## Na3LiBe2S4 (Cm)
HSE06 results
remark: doubtful: it includes the strain energy of another functional's geometry
mixing enthalpy with respect to Ibam Na2BeS2 and Ibam Li2BeS2: 15.26 meV per atom